* Sr2AlV11O22 (space group Amm2): r²SCAN+U Bader partial charge averaged over Sr sites 1.66 e, Bader partial charge averaged over Al sites 2.56 e, Bader partial charge averaged over V sites 2.04 e, Bader partial charge averaged over O sites -1.29 e
* columbite-type MgNb2O6: r2SCAN Bader partial charge averaged over Mg sites 1.78 e, Bader partial charge averaged over Nb sites 2.86 e, Bader partial charge averaged over O sites -1.25 e
* orthorhombic Y5Sn13 (space group Immm): r2SCAN Bader partial charge averaged over Y sites 1.54 e, Bader partial charge averaged over Sn sites -0.59 e
* tetragonal Ge5AsTe4 (space group I4/mmm): r²SCAN+rVV10 Bader partial charge averaged over Ge sites 0.40 e, Bader partial charge averaged over As sites -0.54 e, Bader partial charge averaged over Te sites -0.36 e